At the MACE-MPA-0 (machine-learned potential) level, SrBaHfZrO6 (P4/mmm, No. 123) (m/n superlattice, m = 2, n = 2) shows a formation energy of -3.44 eV/atom.

According to DFT-PBEsol, InAlO3 (Cm, No. 8) has a cell volume per atom of 11.4 Å3/atom.

According to DFT-PBEsol, MnCoPt2Pd2Ni2 (Pmmm) (2 + 2 superlattice) has a net magnetic moment μ of 1.01 μB/atom.

At the DFT-PBEsol level, LaScTaNbO8 (Cm, No. 8) (m/n superlattice, m = 2, n = 2) shows a Ta–neighbour distance averaged over the 6 closest atoms of 1.989 Å and a Nb–neighbour distance averaged over the 6 closest atoms of 1.990 Å.